First-principles data

[DFT (r2SCAN)] TaTi5Sb2 (space group No. 115): modulus of rigidity (G) = 61.8 GPa, Young's modulus = 160 GPa, Poisson ratio = 0.30, crystallographic density Dx = 7.70 g/cm^3, inverse volume compressibility = 131 GPa, Ranganathan–Ostoja-Starzewski anisotropy index = 0.63
[r2SCAN+rVV10] Mg2Ba2As2O (space group No. 194): modulus of rigidity (G) = 33.6 GPa, Young's modulus = 83.5 GPa, Poisson ratio = 0.24, crystallographic density Dx = 4.69 g/cm^3, inverse volume compressibility = 54.0 GPa, Ranganathan–Ostoja-Starzewski anisotropy index = 0.27
[DFT (r2SCAN)] La2CF (space group No. 166): modulus of rigidity (G) = 43.1 GPa, Young's modulus = 110 GPa, Poisson ratio = 0.27, crystallographic density Dx = 6.54 g/cm^3, inverse volume compressibility = 78.2 GPa, Ranganathan–Ostoja-Starzewski anisotropy index = 0.78
[DFT (r2SCAN)] VTaSb4 (space group No. 8): modulus of rigidity (G) = 72.1 GPa, Young's modulus = 171 GPa, Poisson ratio = 0.19, crystallographic density Dx = 9.11 g/cm^3, inverse volume compressibility = 90.1 GPa, Ranganathan–Ostoja-Starzewski anisotropy index = 0.45
[DFT (r2SCAN)] Ni2MgCaGe2 (space group No. 164): modulus of rigidity (G) = 49.2 GPa, Young's modulus = 123 GPa, Poisson ratio = 0.25, crystallographic density Dx = 5.32 g/cm^3, inverse volume compressibility = 80.4 GPa, Ranganathan–Ostoja-Starzewski anisotropy index = 1.1
[DFT (r2SCAN)] ScY5N6 (space group No. 12): modulus of rigidity (G) = 131 GPa, Young's modulus = 315 GPa, Poisson ratio = 0.20, crystallographic density Dx = 5.62 g/cm^3, inverse volume compressibility = 174 GPa, Ranganathan–Ostoja-Starzewski anisotropy index = 0.01
[DFT (r2SCAN)] SnMn2S4 (space group No. 65): modulus of rigidity (G) = 36.8 GPa, Young's modulus = 91.5 GPa, Poisson ratio = 0.24, crystallographic density Dx = 4.21 g/cm^3, inverse volume compressibility = 58.3 GPa, Ranganathan–Ostoja-Starzewski anisotropy index = 0.20; vs lab value: SnMn2S4 (tetragonal): density = 4.15 g/cm³ (calculated from X-ray cell)
[DFT (r2SCAN)] RuP3O9 (space group No. 14): modulus of rigidity (G) = 33.6 GPa, Young's modulus = 82.2 GPa, Poisson ratio = 0.22, crystallographic density Dx = 2.86 g/cm^3, inverse volume compressibility = 47.4 GPa, Ranganathan–Ostoja-Starzewski anisotropy index = 0.63